Computed values

When the CoMnS3(010) surface in P21/m (film thickness 11.4 Å) is calculated with LDA (remark: doubtful: it includes the strain energy of another functional's geometry), the surface energy σ is 1.02 J m-2. We ran HSE06 on the (110) surface of Co3Pt4Cu in P4/mmm (3.8 Å film) (remark: doubtful: it includes the strain energy of another functional's geometry) and found that its surface energy σ is 1.91 J m-2. We ran r²SCAN on the Ni2Pt(010) surface in Cmcm (film thickness 11.0 Å) and found that its surface energy σ is 2.09 J m-2. We ran vdW-DF2 on the GaRhZr(10-10) surface in P-62m (film thickness 18.7 Å) (remark: doubtful: it includes the strain energy of another functional's geometry) and found that its surface energy σ is 1.45 J m-2. When the CuPd3(0001) surface in P63/mmc (film thickness 11.1 Å) is calculated with HSE06 (remark: doubtful: it includes the strain energy of another functional's geometry), the surface energy σ is 1.23 J m-2. We ran PET-MAD-S 1.6 (machine-learned potential) on the (111) surface of Mg6In2N in Fm-3m (10.2 Å film) and found that its surface energy σ is 0.64 J m-2. When the BaSrTe2(11-20) surface in R3m (film thickness 11.7 Å) is calculated with LDA (remark: doubtful: it includes the strain energy of another functional's geometry), the surface energy σ is 0.58 J m-2. We ran SevenNet-l3i5 (machine-learned potential) on the In2OTi6(111) surface in Fm-3m (film thickness 4.8 Å) and found that its surface energy σ is 1.37 J m-2. When the MgN5Ti4(001) surface in Immm (film thickness 22.4 Å) is calculated with HISS (remark: doubtful: it includes the strain energy of another functional's geometry), the surface energy σ is 3.26 J m-2. We ran PET-OMat-S (machine-learned potential) on the (0001) surface of Cs2TaBr6 in P-3m1 (6.3 Å film) and found that its surface energy σ is 0.01 J m-2. When the rock-salt neptunium monotelluride(110) surface (film thickness 12.9 Å) is calculated with GGA-PBEsol, the surface energy σ is 1.04 J m-2. When the SnTe3(100) surface in P4/nmm (film thickness 6.6 Å) is calculated with HSE06 (remark: doubtful: it includes the strain energy of another functional's geometry), the surface energy σ is 0.19 J m-2.